Calculated properties

| formula | space group | system | experimental value | theory | remark | result |
|---|---|---|---|---|---|---|
| AlLaCa$_{3}$As$_{4}$ | P2$_{1}$/c, #14 | - | - | r²SCAN | - | volume per atom 26 Å³/atom |
| Nb$_{3}$SbS$_{6}$ | P$\bar{6}$m2, #187 | - | - | r2SCAN+rVV10 | - | net magnetization 0.0 μB per atom |
| NbSe3 | P21/m | - | - | PBEsol+DMFT at 600 K with a fixed double counting | - | magnetic-ion contribution to the states at the poorer edge of the DMFT gap (0 if there is no gap or a wide band sets it) 0.00 % |
| Nd2CuTiO6 | P21/c | - | - | HSE | 4f levels left out | calculated electronic band gap 3.3 eV |
| ScKO$_{2}$ | I$\bar{4}$2d, #122 | - | - | r²SCAN | - | shear modulus G 19 GPa; Young's modulus (Y) 50 GPa |
| In$_{4}$B | R$\bar{3}$, #148 | - | - | r²SCAN | - | volume per atom 24 Å³/atom |
| In2SiO3 | P1 | - | - | r²SCAN | - | volume per atom 16 Å³/atom |
| Sn$_{2}$GaCr$_{2}$V$_{3}$(100) | I4/m, #87 | - | - | r²SCAN | - | γ$_{surf}$ 1.2 J m-2 |
| Fe$_{2}$CuO$_{4}$ | Imma, #74 | - | Fe2CuO4 (phase not stated): Young's modulus = 150 GPa (298 K, approximate) | r2SCAN+U | - | shear modulus G 65 GPa; Young's modulus (Y) 175 GPa |
| Mg$_{3}$B$_{2}$N$_{4}$ | Immm, #71 | - | - | r²SCAN | - | calculated minimum direct band gap 2.14 eV |
| AgRuO$_{5}$P | C2/m, #12 | - | - | r2SCAN+rVV10 | - | net magnetization 0.0 μB per atom |
| K2NiAs2 | Cmcm | (110) surface, no spin | - | r2SCAN+rVV10 | - | γ$_{surf}$ 0.4 J m-2 |
| Mn$_{2}$HfMg | I4/mmm, #139 | - | - | r²SCAN | - | ΔH$_{f}$ 0.1 eV/atom |
| CoTe | C2/m, #12 | double counting: fixed, bands: r2scan, kelvin: 600 | - | r2SCAN+DMFT at 600 K with a fixed double counting, paramagnetic | - | paramagnetic DMFT band gap 0.0 eV; ratio of the DMFT effective mass to the band mass 1.50; DMFT electronic specific heat coefficient per formula unit 10.0 mJ/(mol K²); largest PM-state long-lived site magnetic moment along one axis calculated with DMFT 0.36 μ_B; max. local √⟨m_z²⟩ (DMFT) 1.51 μ_B |
| Cd$_{4}$CuO$_{5}$ | P$\bar{1}$, #2 | start: HSE06 | - | spin-polarised G₀W₀@HSE06 | - | energy of the lowest unoccupied d state relative to the CBM (G0W0 on HSE06) 2.03 eV |
| CoMn$_{3}$Ta$_{2}$ | P6$_{3}$/mmc, #194 | - | - | r²SCAN | - | net magnetization 0.0 μB per atom |
| Al$_{2}$MnCaO$_{6}$ | Cmcm, #63 | - | - | r2SCAN+U | - | largest atomic magnetic moment 2.64 μ_B; volume magnetization μ$_{0M}$ 0.00 T; E(lowest non-FM order) − E(FM) -2 meV per magnetic atom |
| VCsF$_{3}$ | R$\bar{3}$m, #166 | - | - | r2SCAN+U | - | shear modulus G 29 GPa; Young's modulus (Y) 74 GPa |
| Bi$_{2}$Ge$_{2}$Se$_{5}$ | P$\bar{3}$m1, #164 | - | - | r2SCAN+D4 | - | net magnetization 0.0 μB per atom |
| Fe$_{2}$TaAs$_{3}$ | Pmn2$_{1}$, #31 | - | - | r2SCAN+rVV10 | - | crystallographic density D$_{x}$ 9.52 g/cm^3; signed distance to the hull of all other phases (positive above) 50 meV atom⁻¹; cohesive energy E$_{c}$ 4.84 eV/atom; density of states at the Fermi energy 0.21 per eV per atom |
| spinel Ti$_{2}$SiN$_{4}$ | - | - | - | r²SCAN | - | crystallographic density D$_{x}$ 4.30 g/cm^3; signed distance to the hull of all other phases (positive above) 162 meV atom⁻¹; cohesive energy E$_{c}$ 6.14 eV/atom |
| AlFeO$_{3}$ | C2/m, #12 | - | - | r2SCAN+U | - | bulk modulus B 169 GPa |
| LiTi2VN4 | R-3m | - | - | r²SCAN | - | shear modulus G 125 GPa; Young's modulus (Y) 307 GPa |
| Ga$_{2}$Zn$_{2}$MnP$_{4}$ | R3m, #160 | - | - | r2SCAN+rVV10 | - | net magnetization 0.0 μB per atom |